Simulation summary

perovskite ZrCaS$_{3}$
functional: phonons at Γ and the response to a field (r2SCAN+rVV10)
zero-frequency dielectric constant ε(0) given to AMSET: 42.2
effective energy of the polar optical phonons: 38 meV

AgBe2AlTe4 (I-42m), temperature: 900, carriers: electrons, doping: 19
functional: phonons at Γ and the response to a field (r2SCAN+rVV10)
zero-frequency dielectric constant ε(0) given to AMSET: 9.2
effective energy of the polar optical phonons: 45 meV